At the r²SCAN+U level, Cu<sub>2</sub>Co<sub>3</sub>Mn<sub>3</sub>O<sub>16</sub> (space group Cm, no. 8) shows a magnetic moment of 0.0 μB per atom. According to r2SCAN meta-GGA, CaAc<sub>2</sub>IrO<sub>6</sub> (space group P2<sub>1</sub>/c, no. 14) has a nearest neighbours (Ir–O) of 2.01 Å, a nearest neighbours (Ca–O) of 2.25 Å and a nearest neighbours (Ac–O) of 2.50 Å. According to r2SCAN meta-GGA, Y2Pd3PtAl4 (space group P-4m2) has a mean Bader charge (Y) of 1.79 e, a mean Bader charge (Pd) of -2.50 e, a mean Bader charge (Pt) of -2.42 e and a mean Bader charge (Al) of 1.59 e. At the r²SCAN+U+rVV10 shifted to the HSE06 gap level, Na<sub>2</sub>InVCl<sub>6</sub> (space group P1, no. 1) shows a refractive index at long wavelengths of 1.94, an electronic permittivity of 3.76, a refractive index at 589 nm of 1.68, a birefringence at long wavelengths of 0.102, a birefringence at 589 nm of 0.206 and an onset of direct absorption at 1 per μm of 1.90 eV. At the r2SCAN meta-GGA level, B4ErMo (space group #55) shows an electron density of states mass of 1.7 m_e, an effective density of conduction states at 300 K of 5.6e+19 per cm³, a distance to the next conduction band of 0.02 eV, a hole mass of 0.47 m_e, a hole density of states mass of 1.6 m_e and an effective density of valence states at 300 K of 5.3e+19 per cm³. At the r2SCAN meta-GGA level, TaNb2Pd8 (space group C2/m) shows a volume of 16 Å³ per atom. At the r²SCAN+U level, Li4CrMoO6 (space group C2) shows a hole mass (along b) of 8.4 m_e and a hole mass (at 20° from the normal to the bc plane) of 29 m_e. At the r2SCAN meta-GGA level, BaCu<sub>2</sub>BSe<sub>4</sub> (space group I-42m, no. 121) shows a permittivity at 633 nm (ε1) of 4.5 and a permittivity at 633 nm (ε2) of 1.2. According to r2SCAN meta-GGA, Y<sub>3</sub>Pt<sub>2</sub>ZnIn<sub>3</sub> (space group P-62m, no. 189) has a unscreened plasma energy of free electrons of 3.93 eV, a least unscreened plasma energy over polarisations of 2.78 eV, a lowest plasmon of 12.74 eV, a plasmonic quality −ε1/ε2 at 633 nm of 0.30, a sunlight absorbed by an opaque piece of 41 % and a daylight through a 10 nm film of 25 %. According to HSE06 hybrid DFT, monoclinic strontium iron molybdate (space group P2$_{1}$/c, monoclinic) has a calculated least direct gap of 0.52 eV. At the r2SCAN meta-GGA level, Ca<sub>2</sub>NiIr<sub>3</sub>Sb<sub>4</sub> (space group P-4m2, no. 115) shows a quadrupole coupling size (Ni) of 4.23 MHz and a highest NQR line (Ni) of 2.12 MHz. According to r2SCAN meta-GGA, Sc<sub>3</sub>Pd<sub>2</sub>Al<sub>3</sub>Si (space group P-62m, no. 189) has a width of hyperbolic range of 0.00 eV and a mean interband ε2 from 800 to 2500 nm of 43. According to r2SCAN meta-GGA, La<sub>4</sub>FeGa (space group P-1, no. 2) has a states at the Fermi level per eV per atom of its element (La 5d) of 0.74, a states at the Fermi level per eV per atom of its element (La 4f) of 0.097, a states at the Fermi level per eV per atom of its element (Fe 3d) of 0.59, a states at the Fermi level per eV per atom of its element (Ga 4s) of 0.030 and a states at the Fermi level per eV per atom of its element (Ga 4p) of 0.43. At the r2SCAN meta-GGA level, CeCuGa<sub>3</sub> (space group I4mm, no. 107) shows a formation energy of -0.6 eV per atom. At the r²SCAN+U level, SrMgCr(PO4)2 (space group P-1) shows a distance to the next valence band of its spin of 0.92 eV. At the r²SCAN+rVV10 level, C19H10O3 (space group P-1) shows an electron effective mass of 8.50 electron masses. According to r²SCAN+U, LaBiMn<sub>2</sub>O<sub>6</sub> (space group Pmc2<sub>1</sub>, no. 26) has an energy above hull of 21 meV/atom, a density of 7.49 g/cm³ and a formation energy with spin-orbit coupling of -2.288 eV/atom. At the r2SCAN meta-GGA level, AgCrZrS<sub>4</sub> (space group Imma, no. 74) shows a magnetic moment of 0.0 μB per atom. According to r2SCAN meta-GGA, ZrCuZn (space group P-6m2, no. 187) has a quadrupole coupling size (Cu) of 20.7 MHz, a highest NQR line (Cu) of 10.3 MHz, a field gradient Vzz (Zn) of 7.18 ×10²¹ V/m², a field gradient's asymmetry (Zn) of 0.00, a quadrupole coupling size (Zn) of 21.2 MHz and a highest NQR line (Zn) of 6.36 MHz. According to r2SCAN meta-GGA, CeNd<sub>2</sub>PmN<sub>4</sub> (space group P2/m, no. 10) has a net moment without the 4f moments of Nd and Pm of 0.47 μB per formula unit, a magnetisation without the 4f moments of Nd and Pm of 0.041 T and a spin polarisation at Fermi level percent without the 4f moments of Nd and Pm of 72. At the HSE06 hybrid DFT level, Rb6ZnCoO5 (space group Cm) shows a calculated band gap of 2.3 eV. According to r2SCAN meta-GGA, Sc6Zn2CO (space group Fm-3m) has a nearest neighbours (Sc–C) of 2.20 Å, a nearest neighbours (Sc–O) of 2.22 Å and a nearest neighbours (Sc–Zn) of 3.12 Å. At the r2SCAN meta-GGA level, Zr<sub>6</sub>RuIr<sub>5</sub> (space group P2/m, no. 10) shows a mean Bader charge (Zr) of 1.67 e, a mean Bader charge (Ru) of -1.21 e and a mean Bader charge (Ir) of -1.77 e. According to r2SCAN meta-GGA, Li<sub>2</sub>USnSe<sub>4</sub> (space group P2/m, no. 10) has a field gradient Vzz (Sn) of 1.05 ×10²¹ V/m² and a field gradient's asymmetry (Sn) of 0.36.